Simulation summary

DFT (PBEsol) gives the band of the rock of SbH2 bonded to Si (one mode per cell) at the reacting site after the step SbH3(g) → SbH2* + H* (at two bonded surface atoms (bare Si and bare Si)) on otherwise hydrogen-terminated Si(110) surface (1.3 nm² per periodic cell) (remark: not checked against measurements; the product may have lower forms) an absolute IR intensity A per cell (E-field perpendicular to the surface) of 0.8 km/mol.